DFT results

With HSE06, we obtain for SrAs2O6 (P-31m) a computed bandgap of 5.60 eV.
Calculations on γ-Y2Si2O7 (P21/c) with r2SCAN yield a computed bandgap of 5.61 eV.
Calculations on Si19C4 (P-43n) with r2SCAN yield an incompressibility of 106 GPa.
Calculations on aluminum orthoborate (C2/c) with r2SCAN yield a shear modulus of 41 GPa and an E-modulus of 107 GPa.
With r2SCAN, we obtain for MgOsSe4 (Pna21) a volume per atom of 19.9 Å^3/atom.
With r2SCAN, we obtain for orthorhombic SrPbO3 (Pnma) a total (electronic + ionic) dielectric constant of 21.3.
Calculations on V2TiCr2O10 (P4_2nm) with r²SCAN+U yield a magnetic moment per atom of 0.00 μB per atom.
Calculations on ScGaO3 (R3m) (temperature: 300) with r2SCAN yield a lattice thermal conductivity along the c axis at 300 K (BTE, r2SCAN) of 11.43 W/m·K.
Calculations on silicon telluride (C2) with HSE06 yield a computed minimum vertical gap between the valence and conduction bands of 2.01 eV, a ρ of 4.11 g/cc and an E_hull (compound itself excluded from the hull) of 29 meV/atom. As measured, Si2Te3 (hexagonal, P-31c) has a band gap of 1.89 eV and a density of 4.53 g/cm³ (X-ray).
Calculations on Cu2Sr3O6 (Cmmm) with r²SCAN with independent particles and HSE06's gap, at 589 nm yield a birefringence Δn at 589 nm for a photon energy below the direct gap of 1.286 and a sub-direct-gap refractive index n(589 nm) of 2.78.
Calculations on HgGa2O4 (Pnma) with r2SCAN yield an incompressibility of 114 GPa.
With r²SCAN+U, we obtain for Au6Pt3Co7Mg3Ag7O26 (R3) a shear modulus of 58 GPa and an E-modulus of 155 GPa.